interface model of orthorhombic Hf₀.₅Zr₀.₅O₂(100) on a-SiO₂, Hf atom (bonded to 6 O at 2.04 to 2.30 Å; 0.9 Å into the orthorhombic Hf0.5Zr0.5O2 from the interface) in a stack; HSE06 hybrid DFT (remark: one small model of the interface; the alloy is an ordered stand-in); IAO-derived net atomic charge q(Hf) in the ground state: 1.65 e